Computed values

compound	symmetry	functional	result	experiment
Fe31Ga	Fm-3m	DFT (r2SCAN)	ρ 7.94 g cm⁻³; energy relative to competing phases 0 meV/atom; atomization energy per atom 4.62 eV atom⁻¹; DOS(E_F) 0.75 per eV per atom	-
zavaritskite (bismuth oxide fluoride)	-	DFT (r2SCAN)	ρ 9.31 g cm⁻³; energy relative to competing phases -23 meV/atom; atomization energy per atom 3.94 eV atom⁻¹	density 9 g/cm³ (zavaritskite, synthetic)
chalcopyrite silver indium telluride	-	r²SCAN+rVV10	ρ 5.92 g cm⁻³; energy relative to competing phases -26 meV/atom; atomization energy per atom 3.01 eV atom⁻¹	density 6.12 g/cm³ (chalcopyrite, X-ray), cohesive energy 2.68 eV per atom (mass spectrometry)
InGaAsP	R3m	r²SCAN+rVV10	ρ 5.03 g cm⁻³; energy relative to competing phases 88 meV/atom; atomization energy per atom 3.42 eV atom⁻¹	-